First-principles data

antiperovskite GaNi₃N, on the lattice of Mn3GaN; DFT-PBEsol; density of states within about 0.2 eV of the Fermi energy 0.378 states/eV per atom; largest local spin magnetic moment μ_spin 0.000 μB
C₃GeSi₆ in #160; DFT-PBEsol; density of states within about 0.2 eV of the Fermi energy 0.178 states/eV per atom
MoPF in #187; r²SCAN+rVV10; density of states within about 0.2 eV of the Fermi energy 0.851 states/eV per atom
fluorite-type cobalt disilicide in #225; DFT (r2SCAN); density of states within about 0.2 eV of the Fermi energy 0.313 states/eV per atom; mean magnitude of the group velocity on the Fermi surface 7.999 10⁵ m/s
TaSi4C3Ge2 in P3m1, at 0.5 GPa; DFT (r2SCAN); density of states within about 0.2 eV of the Fermi energy 0.273 states/eV per atom
AuB3As3 in Pm; GFN1-xTB (tight binding); density of states within about 0.2 eV of the Fermi energy 0.204 states/eV per atom
Ge₅Sn in #119; SCAN; density of states within about 0.2 eV of the Fermi energy 0.047 states/eV per atom
BiCd₃NAs₂ in #187, at 1.5 GPa; DFT (LDA); density of states within about 0.2 eV of the Fermi energy 0.245 states/eV per atom
MoZrSe₅ in #107; DFT-PBEsol; density of states within about 0.2 eV of the Fermi energy 0.631 states/eV per atom
Rh₃GdB in #221, +3% shear strain between [110] and [001]; DFT-PBEsol; density of states within about 0.2 eV of the Fermi energy 0.686 states/eV per atom; electron spin polarization in an energy window around E_F -0.01 %; largest local spin magnetic moment μ_spin 6.806 μB; total energy per atom referenced to zero strain 2.875 meV per atom; shearing stress 2.122 GPa
AlCuAg in #44, on the lattice of NiCuAl; DFT-PBE; density of states within about 0.2 eV of the Fermi energy 0.207 states/eV per atom; mean magnitude of the group velocity on the Fermi surface 11.77 10⁵ m/s
RuNiCuAl3 in Amm2; AM05; density of states within about 0.2 eV of the Fermi energy 0.408 states/eV per atom